crystal, symmetry, system, theory, remark, result, expt.
cubic Lu6Zr21C26, Fm-3m, -, r2SCAN, -, magnetic moment 0.02 μB per atom, -
tetragonal Ni5ZnIn2N2 (310) surface, I4/mmm, spin polarization neglected, r2SCAN, perhaps lowered by a distortion, surface energy 0.64 J/m², -
rhombohedral disodium tin hexahydroxide (Na2Sn(OH)6), R-3, (0001)-oriented surface, r2SCAN, -, ionization energy 5.76 eV, -
WB3, P-3m1, (10-10) surface, r2SCAN, -, work function 4.96 eV, -
ZrNbC2, R-3m, -, r2SCAN, -, shear modulus 198 GPa; Young's modulus 477 GPa, "Zr0.5Nb0.5C (alloy, Fm-3m): Young's modulus 451 GPa (before irradiation)"
hexagonal Sr3Lu(BO3)3, P6_3, -, HSE06, -, magnetic moment 0.00 μB per atom, -
Co2As2O5, C2, -, r2SCAN+U, -, magnetic moment 0.00 μB per atom, -
tetragonal Ag4Zn7Al4GeTe16, P-4, carriers: holes, "HSE06 with spin-orbit coupling where it matters, at 300 K", -, density-of-states mass of the holes in HSE06 0.79 mₑ, -
orthorhombic Pd8Au7In3, Cmmm, -, r2SCAN+rVV10, -, volume 16.4 Å³ per atom, -
trigonal Lu6Nb3C8, P-31m, H_i center, r2SCAN, -, binding energy of one added H atom 1.42 eV; volume that one added H atom takes up -1.3 Å³; change of the cell's net moment with one H atom added -0.84 μB, -
monoclinic Sr2Ir3O8, C2/m, -, HSE06, -, computed least direct gap 1.51 eV, -
hexagonal Cs2TcO3F3, P6_3mc, -, r2SCAN, -, density 4.37 g/cm³; energy above competing phases -39 meV/atom; cohesive energy 4.41 eV/atom, -